First-principles data

At the TM level, a neutral La vacancy in La2Pd4Zn3In in P-4m2 (30-atom cell) shows an average DOS within approximately ±0.4 eV of the Fermi level of 0.567 states/eV per atom. According to LAK, a neutral vacant Mg site (Vac_Mg) (12-fold site) in monoclinic CaMg8Al4 intermetallic in C2/m (supercell size: 26 atoms) has an average DOS within approximately ±0.4 eV of the Fermi level of 0.374 states/eV per atom. According to HSE06, tetragonal strontium iron rhodium arsenide (SrFeRhAs2) in I-4m2 has an average DOS within approximately ±0.4 eV of the Fermi level of 0.304 states/eV per atom. According to MS-PBEl, Mn substituting for Pt (site 3 of 3) in Fe4Pt5Ni in P4/mmm (10% Mn) has an average DOS within approximately ±0.4 eV of the Fermi level of 0.795 states/eV per atom, a spin polarization near the Fermi level of -50.96 %, a total spin moment m_s of the cell of 33.19 μ_B and a largest local magnetic moment (spin contribution) of 3.771 μ_B. At the r2SCAN+rVV10 level, tetragonal chromium manganese silicide (Cr5MnSi2) in P-4m2 shows an average DOS within approximately ±0.4 eV of the Fermi level of 0.711 states/eV per atom. According to PBEsol, tetragonal MgPd9Cu2 intermetallic in P4/mmm has an average DOS within approximately ±0.4 eV of the Fermi level of 0.896 states/eV per atom. According to r2SCAN, an Ag dopant on a Ru site (Ag_Ru) (site 2 of 2) in 9R-BaRuO3 in R-3m (1 out of 6) has an average DOS within approximately ±0.4 eV of the Fermi level of 0.606 states/eV per atom. At the r2SCAN level, HfWSi2C4 in Cm shows an average DOS within approximately ±0.4 eV of the Fermi level of 0.332 states/eV per atom. At the PBEsol level, monoclinic Sn3Ge2Si7 in Cm (remark: doubtful: the average over energy may be far from the value at the Fermi level itself, and can even change the other way) shows an average DOS within approximately ±0.4 eV of the Fermi level of 0.143 states/eV per atom. At the r2SCAN level, a Sb dopant on a P site (Sb_P) (7-fold site) in orthorhombic scandium phosphide (Sc3P2) in Pnma (1 out of 16) shows an average DOS within approximately ±0.4 eV of the Fermi level of 0.688 states/eV per atom. At the vdW-DF3-opt1 level, a Ni dopant on a Pt site (Ni_Pt) in orthorhombic Y2Pt intermetallic in Pnma (1 out of 8) shows an average DOS within approximately ±0.4 eV of the Fermi level of 0.940 states/eV per atom. At the HSE06 level, a neutral Cu-on-Al antisite defect (Cu_Al) in rhombohedral Sc4Ag2CuAl intermetallic in R-3m (supercell size: 32 atoms) shows an average DOS within approximately ±0.4 eV of the Fermi level of 0.565 states/eV per atom.